Computed values

* reaction MoCp2* → Mo(cyclo[CCHCHCHCH])(Cp)* + H* on Mo/N-terminated β-Mo2N(001): optB88-vdW//rev-vdW-DF2 (remark: the same calculation in rev-vdW-DF2 missed its lab check) intrinsic activation energy of the surface step, from the adsorbed reactant 0.29 eV